Formula & Space group & System & Method & Result \\
\hline
Zn2AuAg & I-4m2 & - & r²SCAN & density ρ 11.59 g cm⁻³; energy above the lowest-energy combination of other phases 12 meV/atom; cohesive energy Ec 2.46 eV atom⁻¹; electronic density of states at the Fermi level N(EF) 0.19 per eV per atom \\
In4GeP4F25Br & P1 & - & r²SCAN & shear modulus of elasticity 4 GPa; modulus of elasticity in tension 11 GPa \\
CuAuWTe4 & I222 & temperature: 600, bands: hse06, carriers: holes, doping: 19 & phonons at Γ and the response to a field (r²SCAN) & εs (AMSET input) 10.3; effective polar optical phonon energy 14 meV \\
In11AuRb8 & R-3c & - & r²SCAN & formation enthalpy -0.29 eV atom⁻¹ \\